Simulation summary

When the reaction O-H* + ZnEt2 → O-ZnEt* + C2H6 (first ligand exchange) on hydroxylated m-ZrO2(-111) surface bearing 2.3 terminal and 2.3 bridging OH plus 2.3 H2O per nm² (in-plane supercell area 1.33 nm²) is calculated with HSE06-D3(BJ)//r2SCAN+rVV10 (remark: not checked against measurements), the E_ads before reaction (negative = bound) is -1.08 eV and the ΔE_rxn from the separated reactants to the separated products, at the most favourable site found is -1.98 eV.